Calculated properties

[PET-OMat-S (machine-learned potential)] orthorhombic GaBAsSb [No. 25]: elastic Debye temperature = 324.8 K
[DFT (PBE)] rhombohedral GaAlP2 [No. 160]: elastic Debye temperature = 472.6 K
[DFT (PBEsol)] L10 PdHg: elastic Debye temperature = 208.2 K
[DFT (PBEsol)] tetragonal YAlN2 [No. 123]: elastic Debye temperature = 759.3 K
[GFN1-xTB (tight binding)] orthorhombic Al4PAs3 [No. 38]: elastic Debye temperature = 352.2 K
[PET-OMAD-S+D3(BJ) (machine-learned potential)] monoclinic InGaAlAs3 [No. 8]: elastic Debye temperature = 284.4 K
[DFT (PBEsol)] orthorhombic LuSc2F9 [No. 65]: elastic Debye temperature = 432.3 K
[DFT (r2SCAN)] GeSi5 [P3m1]: elastic Debye temperature = 583.0 K
[MACE-MPA-0 (machine-learned potential)] monoclinic Sn2GeSi5 [No. 8]: elastic Debye temperature = 315.6 K
[DFT (PBEsol)] trigonal GeC [No. 156]: elastic Debye temperature = 729.3 K
[DFT (PBE)] CuPt-ordered InGaAs2 [No. 160] (remark: doubtful): elastic Debye temperature = 265.6 K
[PET-MAD-S 1.6 (machine-learned potential)] NaMgF3 [Cmcm], started as Cmc21: elastic Debye temperature = 519.6 K